When AgBaMg (Pnma) is calculated with MACE-MPA-0 (machine-learned potential), the lowest q = 0 optical phonon frequency ν_opt (minus sign if imaginary) is 37.11 1/cm.

We ran SevenNet-l3i5 (machine-learned potential) on Ag₅Mg₄Zr (P4/mmm) and found that its lowest q = 0 optical phonon frequency ν_opt (minus sign if imaginary) is 41.12 1/cm.

We ran PET-MAD-S 1.6 (machine-learned potential) on Ag₆Al (I4/mmm) and found that its lowest q = 0 optical phonon frequency ν_opt (minus sign if imaginary) is 50.87 1/cm.

When MoNb₆ (C2/m) is calculated with DFT (PBEsol), the lowest q = 0 optical phonon frequency ν_opt (minus sign if imaginary) is 98.98 1/cm.